Ag3Ga (Imm2, orthorhombic) | r²SCAN | colour CIELAB (L*) 90 | colour CIELAB (a*) 0.00 | colour CIELAB (b*) -2 | colour CIELAB (C*) 2
YGe3 (Cmcm, orthorhombic) | r²SCAN | colour CIELAB (L*) 84 | colour CIELAB (a*) 0.00 | colour CIELAB (b*) 6 | colour CIELAB (C*) 6
UCo2Si2 (I4/mmm, tetragonal) | r²SCAN | colour CIELAB (L*) 76 | colour CIELAB (a*) -2 | colour CIELAB (b*) 3 | colour CIELAB (C*) 4
TaCoZn (Cmcm) | r²SCAN | colour CIELAB (L*) 79 | colour CIELAB (a*) 1 | colour CIELAB (b*) 3 | colour CIELAB (C*) 3
HfIrPdZn (I-4m2, tetragonal) | r²SCAN | colour CIELAB (L*) 75 | colour CIELAB (a*) 5 | colour CIELAB (b*) 0.00 | colour CIELAB (C*) 5
Sc3Sn (I4/mmm, tetragonal) | r²SCAN | colour CIELAB (L*) 77 | colour CIELAB (a*) -4 | colour CIELAB (b*) 6 | colour CIELAB (C*) 7
Nb3Rh3Pt2 (Pmmm) | r²SCAN | colour CIELAB (L*) 84 | colour CIELAB (a*) 0.00 | colour CIELAB (b*) 2 | colour CIELAB (C*) 2
BaSrPdGa (R3m, rhombohedral) | r²SCAN+rVV10 | colour CIELAB (L*) 81 | colour CIELAB (a*) -5 | colour CIELAB (b*) 10 | colour CIELAB (C*) 11
ScAu2Zn2Ga2 (R-3m, rhombohedral) | r²SCAN | colour CIELAB (L*) 77 | colour CIELAB (a*) 3 | colour CIELAB (b*) 3 | colour CIELAB (C*) 4
TaCuGa (I4/mmm, tetragonal) | r²SCAN | colour CIELAB (L*) 74 | colour CIELAB (a*) -1 | colour CIELAB (b*) 2 | colour CIELAB (C*) 2
Sr2La4Sn3O2 (I4/mmm, tetragonal) | r²SCAN | colour CIELAB (L*) 70 | colour CIELAB (a*) -4 | colour CIELAB (b*) -3 | colour CIELAB (C*) 5
MgNi2Zn2 (P4/mbm) | r²SCAN | colour CIELAB (L*) 80 | colour CIELAB (a*) 0.00 | colour CIELAB (b*) 15 | colour CIELAB (C*) 15